Task: estimate the r2SCAN+U result for BaCu3Ti4O12 (space group Im-3).
Answer: ⟨V_Bader⟩(Ba) 17.7 Å3, ⟨V_Bader⟩(Cu) 9.7 Å3, ⟨V_Bader⟩(Ti) 6.9 Å3 and ⟨V_Bader⟩(O) 11.4 Å3

Task: estimate the r²SCAN result for monoclinic YAuSi2 (space group P2_1/m).
Answer: ⟨V_Bader⟩(Y) 15.7 Å3, ⟨V_Bader⟩(Au) 24.5 Å3 and ⟨V_Bader⟩(Si) 17.7 Å3

Task: estimate the r2SCAN+U result for monoclinic CsLiPuBr5 (space group C2/c).
Answer: ⟨V_Bader⟩(Cs) 40.5 Å3, ⟨V_Bader⟩(Li) 4.1 Å3, ⟨V_Bader⟩(Pu) 21.6 Å3 and ⟨V_Bader⟩(Br) 44.9 Å3

Task: estimate the r2SCAN+rVV10 result for tetragonal Rb2HgCdCl6 (space group I4/m).
Answer: ⟨V_Bader⟩(Rb) 28.5 Å3, ⟨V_Bader⟩(Hg) 19.3 Å3, ⟨V_Bader⟩(Cd) 15.5 Å3 and ⟨V_Bader⟩(Cl) 30.9 Å3

Q: What does r²SCAN give for orthorhombic Ca2Pd4Ga3 (space group Cmce)?
A: The ⟨V_Bader⟩(Ca) is 13.2 Å3, the ⟨V_Bader⟩(Pd) is 21.8 Å3 and the ⟨V_Bader⟩(Ga) is 15.8 Å3.

Q: What does r²SCAN give for monoclinic KGa2VO6 (space group C2/c)?
A: The ⟨V_Bader⟩(K) is 19.3 Å3, the ⟨V_Bader⟩(Ga) is 8.2 Å3, the ⟨V_Bader⟩(V) is 7.7 Å3 and the ⟨V_Bader⟩(O) is 16.5 Å3.

Task: estimate the r²SCAN result for orthorhombic La4Al3Sn (space group Pmm2).
Answer: ⟨V_Bader⟩(La) 28.0 Å3, ⟨V_Bader⟩(Al) 31.0 Å3 and ⟨V_Bader⟩(Sn) 39.9 Å3

Task: estimate the r²SCAN result for Ca2Pd4ZnSi3 (space group P-4m2).
Answer: ⟨V_Bader⟩(Ca) 13.4 Å3, ⟨V_Bader⟩(Pd) 21.8 Å3, ⟨V_Bader⟩(Zn) 14.3 Å3 and ⟨V_Bader⟩(Si) 16.3 Å3

Task: estimate the r²SCAN result for FrTl(SO4)2 (space group R-3).
Answer: ⟨V_Bader⟩(Fr) 41.2 Å3, ⟨V_Bader⟩(Tl) 15.2 Å3, ⟨V_Bader⟩(S) 3.6 Å3 and ⟨V_Bader⟩(O) 16.3 Å3

Q: What does r2SCAN+rVV10 give for C21H16N2O (space group Cc)?
A: The ⟨V_Bader⟩(C) is 10.4 Å3, the ⟨V_Bader⟩(H) is 6.2 Å3, the ⟨V_Bader⟩(O) is 15.6 Å3 and the ⟨V_Bader⟩(N) is 14.0 Å3.

Q: What does r2SCAN+rVV10 give for 4Hc-TaSe2 (space group P6_3mc)?
A: The ⟨V_Bader⟩(Ta) is 13.9 Å3 and the ⟨V_Bader⟩(Se) is 26.5 Å3.

Task: estimate the r2SCAN+rVV10 result for C12H14N4O3 (space group P-1).
Answer: ⟨V_Bader⟩(C) 9.2 Å3, ⟨V_Bader⟩(H) 6.3 Å3, ⟨V_Bader⟩(O) 15.1 Å3 and ⟨V_Bader⟩(N) 13.0 Å3